DFT results

| Compound | Case | Functional | Remark | Quadrupole coupling C_Q of ¹⁷O [MHz] |
|---|---|---|---|---|
| low-density non-crystalline InGaZnO₄ (mass density 5.53 g/cm³) | O atom (bonded to 3 Ga; 2.89 Å from the defect) at an O vacancy holding one H (charge +1; as H on metal; the missing O was bonded to 3 In and 1 Ga; nearest metals Ga at 1.9 Å, In at 2.5 Å, In at 2.5 Å, In at 2.6 Å and Ga at 3.3 Å) | LAK on r²SCAN geometries | such values missed their lab check; a learned potential made the glass | 5.65 |